crystal	space group	system	method	remark	three-axis-averaged transverse orbital Δρ/ρ(0) at Bℓ = 100 T nm (ℓ the mean free path) [%]	three-axis-averaged transverse orbital Δρ/ρ(0) at Bℓ = 1000 T nm (ℓ the mean free path) [%]	orbital LMR at B × MFP = 100 T nm (mean of three axes) [%]	orbital LMR at B × MFP = 1000 T nm (mean of three axes) [%]
CaCd₂	Imma	structure optimized with r2SCAN, axes chosen so that c > b > a	r²SCAN + Boltzmann transport with a constant mean free path	not checked against measurements	3.3	68	1.7	29
L21 Pd₂ScAl	-	r2SCAN-optimized geometry	LAK + Boltzmann transport with a constant mean free path	not checked against measurements; the lattice has imaginary phonons at 295 K in one or more functionals	0.85	25	0.25	6.7
Zr2Ni7	C2/m	r2SCAN structure, axes a < c < b	PBEsol + Boltzmann transport with a constant mean free path	not checked against measurements	2.6	62	1.2	22
La2IrIn8	P4/mmm	r2SCAN structure	LAK + Boltzmann transport with a constant mean free path	not checked against measurements	3.2	66	1.8	23
MgAl₂Si₂	P3̄m1	r2SCAN-optimized geometry	HSE06 + Boltzmann transport with a constant mean free path	not checked against measurements	3.6	120	1.1	12
Laves phase KBi₂	-	r2SCAN-optimized geometry	LAK + Boltzmann transport with a constant mean free path	not checked against measurements; without dispersion, so weakly bound layers or chains may lie too far apart	3.6	82	2.5	46
alpha-AuSe	-	r2SCAN-relaxed structure, b < c < a	HSE06 + Boltzmann transport with a constant mean free path	not checked against measurements; without dispersion, so weakly bound layers or chains may lie too far apart; its Fermi surface is small, so slight doping could change this greatly	3.3	210	0.17	2.1
LaIrGe	I4₁md	r2SCAN-optimized geometry	r²SCAN with spin–orbit coupling + Boltzmann transport with a constant mean free path	not checked against measurements	1.4	37	0.52	8.7
Pd₃Bi₂S₂	C2/m	crystal structure from r²SCAN, lattice constants ordered c < b < a	PBEsol + Boltzmann transport with a constant mean free path	not checked against measurements	1.7	49	0.80	16
Fe₃Al₂Si₄	Cmcm	structure optimized with r2SCAN, axes chosen so that b > c > a	r²SCAN + Boltzmann transport with a constant mean free path	not checked against measurements	0.46	32	0.12	4.1
Ca2Cu2Ga	Immm	r2SCAN structure, axes a < b < c	PBEsol + Boltzmann transport with a constant mean free path	not checked against measurements	1.8	50	0.93	19
Hf5ZnSb3	P63/mcm	r2SCAN structure	PBEsol + Boltzmann transport with a constant mean free path	not checked against measurements	4.5	78	2.3	28
Ta₂Se₃	P2₁/m	r2SCAN-relaxed structure, b < a < c	LAK + Boltzmann transport with a constant mean free path	not checked against measurements	3.5	85	1.9	34
ZrNi₄Zn	F4̄3m	r2SCAN-optimized geometry	PBEsol + Boltzmann transport with a constant mean free path	not checked against measurements	2.1	75	1.1	23
Nb₅Ge₃B	P6₃/mcm	r2SCAN-optimized geometry	r²SCAN + Boltzmann transport with a constant mean free path	not checked against measurements	4.5	87	2.2	29
HfTe₃	P2₁/m	r2SCAN-relaxed structure, b < a < c	HSE06 + Boltzmann transport with a constant mean free path	not checked against measurements; without dispersion, so weakly bound layers or chains may lie too far apart	2.5	51	1.0	14
Li2La2Ge3	Cmcm	r2SCAN structure, axes a < c < b	r²SCAN with spin–orbit coupling + Boltzmann transport with a constant mean free path	not checked against measurements	9.7	240	3.6	33
Ba₂Bi₃	Immm	structure optimized with r2SCAN, axes chosen so that c > b > a	HSE06 + Boltzmann transport with a constant mean free path	not checked against measurements; without dispersion, so weakly bound layers or chains may lie too far apart	2.6	57	1.5	28
NaAlSi	P4/nmm	r2SCAN structure	LAK + Boltzmann transport with a constant mean free path	not checked against measurements	7.3	170	2.2	15
ScRhGe	P6̄2m	r2SCAN-optimized geometry	LAK + Boltzmann transport with a constant mean free path	not checked against measurements	1.9	65	1.2	32
RhSi	P2₁/c	structure optimized with r2SCAN, axes chosen so that c > b > a	r²SCAN + Boltzmann transport with a constant mean free path	not checked against measurements	0.99	68	0.11	2.6
CaSb2	P21/m	r2SCAN structure, axes b < a < c	LAK + Boltzmann transport with a constant mean free path	not checked against measurements; without dispersion, so weakly bound layers or chains may lie too far apart	3.6	97	1.3	22
YRu2Si2	I4/mmm	r2SCAN structure	HSE06 + Boltzmann transport with a constant mean free path	not checked against measurements	0.34	15	0.13	6.2
CaRu2Ge2	I4/mmm	r2SCAN structure	HSE06 + Boltzmann transport with a constant mean free path	not checked against measurements	1.3	51	0.31	4.8